We ran DFT (r2SCAN) on Mn at the Σ9 (221)[1-10] symmetric tilt grain boundary in fcc Cu (most stable site, one solute atom per 0.77 nm²) and found that its shortest Mn-Cu distance from the solute is 2.40 Å, its Bader partial charge of the Mn impurity atom is 0.77 e, its Hirshfeld-partitioned magnetic moment of solute Mn is 4.02 μB and its Mn solute Voronoi volume is 13.3 Å3.

When Mn at the coincidence interface of Cu(111) with Si-terminated 3C-SiC(111) (most stable site, one solute atom per 0.72 nm², matched at 13:9 surface cells, rotated by 13.9°, SiC strained by -1.4% and -1.4%) is calculated with DFT (r2SCAN) (remark: an idealized interface, with no sites tried inside the SiC), the shortest Mn-Cu distance from the solute is 2.51 Å, the shortest Mn-Si distance from the solute is 2.63 Å, the shortest Mn-C distance from the solute is 2.64 Å, the Bader partial charge of the Mn impurity atom is 0.72 e, the Hirshfeld-partitioned magnetic moment of solute Mn is 3.76 μB and the Mn solute Voronoi volume is 12.7 Å3.

When substitutional Mn on the Cu sublattice at the (211) twin boundary in θ-CuAl2 (site of lowest segregation energy, one solute atom per 0.74 nm²) is calculated with DFT (r2SCAN), the shortest Mn-Cu distance from the solute is 2.40 Å, the shortest Mn-Al distance from the solute is 2.47 Å, the Hirshfeld-partitioned magnetic moment of solute Mn is 2.74 μB and the Mn solute Voronoi volume is 12.9 Å3.